Ca2Pd3AuSi4 in P-4m2, Cu substituting for Au, 1 in 4 by HSE06 hybrid DFT -> substitution energy 0.22 eV
tetragonal Al2Ni4TiSc in P4/mmm, No. 123, Zr_Ti defect, 1 in every 4 substituted by HSE06 hybrid DFT -> DOS within ~0.4 eV of E_F 0.453 states/eV per atom
monoclinic Sn3Pb2SrSe9 in C2, No. 5 by SG4 (remark: doubtful: it includes the strain energy of another functional's geometry) -> E_form -0.47 eV atom⁻¹
PtSSe, freestanding sheet by MS0 (remark: doubtful) -> electron affinity χ 4.17 eV
monoclinic Mo4Nb3Ta in P2/m, No. 10 by SG4 -> cell volume per atom 16.3 Å³ per atom
monoclinic InNaK2I4 in P2/m, No. 10 by GGA-PBEsol -> isotropic shear modulus μ (Hill approximation) 6.56 GPa, Young's modulus E in the Hill approximation 17.11 GPa, Poisson's ratio (Voigt–Reuss–Hill average) 0.305
hexagonal AlBaGe in P6_3/mmc, No. 194 by HSE06 hybrid DFT -> DOS within ~0.4 eV of E_F 0.406 states/eV per atom
Ag2CuSnS4 in I-4, In substituting for Sn, 1 in 4 by r2SCAN+D3(BJ)-ATM -> DOS within ~0.4 eV of E_F 0.578 states/eV per atom
cubic PtRb2H6 (110) surface in Fm-3m, No. 225, 8.9 Å thin film by sX-LDA -> calculated smallest direct gap 4.244 eV
monoclinic PtSn2S6 in C2/m, No. 12, freestanding sheet, layer count 1 by HSE12 -> electron affinity χ 4.43 eV
tetragonal Cd5S4Te in I-4m2, No. 119 by HSE12 -> calculated band gap E_g 1.64 eV; vs measured: CdS0.8Te0.2 (alloy): optical gap 2.0 eV (film, direct allowed transition, Tauc plot)
monoclinic Cd6SSe4Te in C2, No. 5 by SCAN+rVV10 (remark: doubtful: it includes the strain energy of another functional's geometry) -> E_form -0.64 eV atom⁻¹